Pt<sub>5</sub>GaP (space group P4/mmm) (-3% uniaxial strain parallel to [110]) was studied in r2SCAN+SOC, where its density of states within about 0.2 eV of the Fermi level equals 0.182 states/eV per atom, its energy relative to the unstrained cell equals 14.96 meV/atom and its uniaxial stress, positive in tension equals -11.16 GPa.